We ran r2SCAN+rVV10 on an Sc_Al + V_N complex at the (11-20)-plane 180° domain wall in wurtzite AlN (armchair inversion domain boundary, charge state +1, defect pair at (0.333, 0.667, 0) and (0.333, 0.667, -0.5) in the nonpolar parent cell, wall area 107 Å² per pair) and found that its shortest bond of Sc (at its best place at the wall) is 1.98 Å, its Bader charge of Sc (at its best place at the wall) is 1.85 e, its shortest bond of Sc (in its preferred domain) is 2.02 Å and its Bader charge of Sc (in its preferred domain) is 1.80 e. We ran r2SCAN+rVV10 on Sc substituting for Ga at the 180° domain wall on (21-30) in wurtzite GaN (kinked IDB*, kink spacing 2½ cells, migrating by kink motion, charge state 0, one defect per 87 Å² of wall) and found that its shortest bond of Sc (at its best place at the wall) is 2.02 Å, its Bader charge of Sc (at its best place at the wall) is 1.89 e, its shortest bond of Sc (in its preferred domain) is 2.05 Å and its Bader charge of Sc (in its preferred domain) is 1.90 e. We ran r2SCAN+rVV10 on (Sc_Al, O_N) defect pair at the 180° domain wall parallel to (10-10) in hexagonal wurtzite AlN ({10-10} inversion domain boundary, IDB* structure, charge state q = +1, defect at (0.333, 0.667, 0) and (-0.333, 0.333, 0) in fractions of the nonpolar parent cell, defect coverage one per 93 Å²) and found that its shortest bond of Sc (at its best place at the wall) is 2.00 Å, its Bader charge of Sc (at its best place at the wall) is 1.90 e, its shortest bond of O (at its best place at the wall) is 1.88 Å, its Bader charge of O (at its best place at the wall) is -1.72 e, its shortest bond of Sc (in its preferred domain) is 2.01 Å and its Bader charge of Sc (in its preferred domain) is 1.90 e. When Sc in place of Ga paired with O in place of N at the 180° domain wall on (10-10) in wurtzite GaN (the zigzag inversion boundary IDB*, charge +1, defect at (0.333, 0.667, 0) and (-0.333, 0.333, 0) of the non-polar parent's cell, one defect per 99 Å² of wall) is calculated with r2SCAN+rVV10, the shortest bond of Sc (at its best place at the wall) is 2.02 Å, the Bader charge of Sc (at its best place at the wall) is 1.92 e, the shortest bond of O (at its best place at the wall) is 1.96 Å, the Bader charge of O (at its best place at the wall) is -1.38 e, the shortest bond of Sc (in its preferred domain) is 2.03 Å and the Bader charge of Sc (in its preferred domain) is 1.92 e. When Sc impurity replacing Hf at the 180° DW on (100) in the polar o-phase (Pca2_1) of Hf₀.₅Zr₀.₅O₂ (with the tetragonal pattern reversed and the polar layers in register, cations ordered in planes that alternate along c, charge -1, defect at (0, 0, 0) of the non-polar parent's cell, one defect per 51 Å² of wall) is calculated with r2SCAN+rVV10, the shortest bond of Sc (at its best place at the wall) is 2.04 Å, the Bader charge of Sc (at its best place at the wall) is 2.12 e, the shortest bond of Sc (in its preferred domain) is 2.05 Å and the Bader charge of Sc (in its preferred domain) is 2.14 e.